Q: What does r2SCAN meta-GGA give for Be<sub>6</sub>MgN<sub>4</sub> [P-3m1]?
A: The E<sub>form</sub> is -0.9 eV/atom.

Q: What does r2SCAN meta-GGA give for Ni<sub>5</sub>RhZr<sub>2</sub> [Amm2]?
A: The D<sub>calc</sub> is 9.03 g/cm^3, the energy relative to competing phases is 12 meV atom⁻¹, the E<sub>coh</sub> per atom is 5.49 eV/atom and the total DOS at the Fermi energy is 0.68 per eV per atom.

Q: What does r2SCAN meta-GGA give for a (010) slab of Ba<sub>2</sub>IrO<sub>4</sub> [C2/c] (remark: on (010), next to Ba and O)?
A: The energy barrier for H<sub>2</sub> dissociation from the molecularly adsorbed state (r²SCAN) is 0.17 eV, the dissociative adsorption barrier of gas-phase H<sub>2</sub> (r2SCAN) is 0.06 eV, the final-state energy for H<sub>2</sub> dissociation onto adjacent sites (r2SCAN) is -0.29 eV and the energy of the H<sub>2</sub> dissociation transition state with the r2SCAN functional is 0.06 eV.

Task: estimate the r2SCAN meta-GGA result for a (331) slab of Co<sub>2</sub>FeGa [Fm-3m].
Answer: work function 4.4 eV

Task: estimate the r2SCAN meta-GGA result for a (001) slab of GdNaO<sub>4</sub>Ti [P-42<sub>1</sub>m].
Answer: E<sub>surf</sub> 0.5 J/m²

Q: What does r2SCAN+rVV10 give for FeNiSb<sub>2</sub>Th<sub>2</sub> [I-42d]?
A: The bulk modulus B is 117 GPa.

Q: What does DD-RSH-CAM with spin-orbit coupling give for AlTe [P6<sub>3</sub>/mmc]?
A: The calculated band gap is 1.6 eV.

Q: What does r2SCAN meta-GGA give for BeLi<sub>3</sub>Na<sub>3</sub>S<sub>4</sub> [P6<sub>3</sub>mc]?
A: The D<sub>calc</sub> is 1.99 g/cm^3, the energy relative to competing phases is 34 meV atom⁻¹ and the E<sub>coh</sub> per atom is 3.49 eV/atom.

Task: estimate the HSEsol result for K8Ba8BiNb7S32 [Pm].
Answer: D<sub>calc</sub> 3.45 g/cm^3 and energy relative to competing phases 30 meV atom⁻¹

Task: estimate the r2SCAN+rVV10 result for NaCdAs7O18 [R3m].
Answer: D<sub>calc</sub> 5.30 g/cm^3, energy relative to competing phases 4 meV atom⁻¹ and E<sub>coh</sub> per atom 4.20 eV/atom

Q: What does r2SCAN meta-GGA give for Mn4Ni7Si6 [Im-3m]?
A: The shear modulus μ is 88 GPa and the Young's modulus (Y) is 222 GPa.

Task: estimate the PET-MAD corrected by r2SCAN+U, by classical dynamics result for Bi<sub>5</sub>La<sub>3</sub>O<sub>12</sub> [I-43m] (element: O, temperature: 1200, vacancies: 2).
Answer: log10 of the O tracer diffusion coefficient (or its upper bound) at 1200 K with 2% O vacancies, from MD with a DFT-corrected potential -6.51 cm²/s and base-10 logarithm of the partial ionic conductivity of oxygen at 1200 K with 2% of O sites unoccupied (value or upper bound) -1.17 log₁₀ of S/cm